Simulation summary

We ran HSE on BaYPt2 (110) (P4/mmm, no. 123) (slab thickness = 5.0 Å) and found that its work function Φ is 2.45 eV.